Simulation summary

V diffusion along the (10-12)[1-210] symmetric tilt grain boundary in hcp Ru by RPBE (remark: the same calculation in r2SCAN missed its lab check) => Em of the substitutional V–Ru vacancy pair along [1-210] 2.15 eV, Em of the substitutional V–Ru vacancy pair along [10-1-1] 2.39 eV, migration activation energy Em of interstitial(cy) V parallel to [1-210] 0.46 eV